First-principles data

Formula  Space group  System  Functional  Remark  log10 of the vacancy concentration per host atom required to trap 50% of the C at 100 °C  log10 of the vacancy concentration per host atom required to trap 50% of the C at 400 °C  log10 of the vacancy concentration per host atom required to trap 50% of the C at 800 °C
cubic WN (tungsten mononitride)  #221  carbon trapped by the tungsten vacancy  RPBE on rescaled r2SCAN geometries  not checked against measurements  -15.1  -8.8  -5.9
TiAlN2  I41/amd  C trapped at a vacancy of N  r2SCAN+rVV10 on rescaled r2SCAN geometries  not checked against measurements  -92.9  -51.4  -32.2